First-principles data

| Compound | Symmetry | Case | Functional | Remark | Surface energy σ [J m-2] |
|---|---|---|---|---|---|
| BaPtO3 | P63/mmc | (10-12) surface | r2SCAN | perhaps lowered by a distortion | 0.9 |
| (110) EuGa3Nb12O35F surface | P1 | - | r2SCAN | - | 0.6 |
| (20-21) NbWC2 surface | P6_3/mmc | - | r2SCAN | - | 2.4 |
| (101) BiPtO surface | P4/nmm | - | r2SCAN+rVV10 | - | 0.6 |
| (010) Tb2TeS2 surface | Immm | - | r2SCAN | - | 0.4 |
| (001) La2Pt6Si surface | P4mm | - | LDA | - | 1.4 |
| (01-18) Sr3Cd2As2Se2 surface | R-3m | - | r2SCAN+rVV10 | - | 0.8 |
| (001) CsSc2ThTe2 surface | Amm2 | - | r2SCAN | - | 0.1 |
| Mg15AlSi15BAs24P8 | P1 | (110) surface | r2SCAN | - | 0.8 |
| MoRe2B | Cmcm | (010) surface | r2SCAN | - | 3.0 |
| BaMgIr | P4/nmm | (001) surface | r2SCAN | - | 0.3 |
| (101) K3Zn3As2P surface | Cmcm | - | r2SCAN | - | 0.5 |
| (211) TiPd12 surface | Im-3 | - | r2SCAN | - | 1.7 |
| (210) NiSb2O4 surface | P4_2/mbc | - | r2SCAN+U | - | 0.5 |
| (0001) FrNb3O6 surface | R-3 | - | r2SCAN+rVV10 | may be polar | 0.7 |
| (0001) SmZr2N3 surface | P-3m1 | - | r2SCAN | - | 2.1 |
| (02-21) NiIrGa3 surface | P3m1 | spin-paired calculation | r2SCAN+rVV10 | - | 1.6 |
| (01-13) Ti4V2O9 surface | P-3c1 | - | r2SCAN | - | 1.4 |
| ZnBeTe2 | Pmn21 | (100) surface | r2SCAN | - | 0.3 |
| (101) Li8Ag32AuF39 surface | P4 | - | r2SCAN | perhaps lowered by a distortion | 0.5 |
| (121) SiTe4O4F20 surface | I-4 | - | r2SCAN+rVV10 | - | 0.1 |
| (11-21) ErCo3Si2 surface | P6_3/mmc | spin-paired calculation | r2SCAN | - | 2.3 |
| Zr24AsO47 | P1 | (001) surface | r2SCAN | - | 1.1 |
| Na2TaNbTe4 | Pmmn | (010) surface | r2SCAN+rVV10 | - | 0.7 |
| (010) Ti10O19 surface | C2/m | - | r2SCAN | - | 0.8 |
| CaSnO3 | Pnma | (001) surface | r2SCAN | - | 1.4 |
| (013) Hg3Cd8MoTe8Se4 surface | Cm | - | r2SCAN+rVV10 | perhaps lowered by a distortion | 0.3 |
| (100) GaVF5 surface | C2/c | - | r2SCAN+U | - | 0.7 |
| (31-3) BaCaPd4Si4 surface | C2 | - | r2SCAN | - | 1.0 |
| Ag11MnGeAs3Se16 | Cm | (001) surface | r2SCAN+rVV10 | - | 0.3 |
| (10-10) Zr4Mn3Fe3CoRu surface | P3m1 | - | r2SCAN | - | 2.0 |
| (001) Sc5Ta2N8 surface | Cmcm | - | r2SCAN | - | 1.3 |